compound & case & method & remark & E$_{seg}$ at the most stable segregation site, relative to a substitutional site in bulk IrAl (negative if bound) [eV] \\
\hline
Ni_Ir at the Σ3 (112)[1$\bar{1}$0] STGB in CsCl-type IrAl & areal solute density 1/0.88 nm⁻² & DFT (PBEsol) & not checked against measurements & -0.30 \\